intermetallic NbCo4Ag (No. 216), neutral niobium on the cobalt site (NbCo), supercell size: 24 atoms, reference: pure elements by r2SCAN+rVV10 -> formation energy E_f 0.92 eV
intermetallic MgPd2Ga (No. 194), gallium-site germanium (GeGa), 1/8 substitution by AM05 -> DOS within ~0.4 eV of EF 0.392 states/eV per atom
Ba2CN2BrI (No. 8), neutral nitrogen on the bromine site (NBr), supercell size: 28 atoms, reference: pure elements by DFT (r2SCAN) -> formation energy E_f 6.17 eV
Zr4SnC2Sb (No. 38) by vdW-DF2 -> DOS within ~0.4 eV of EF 0.462 states/eV per atom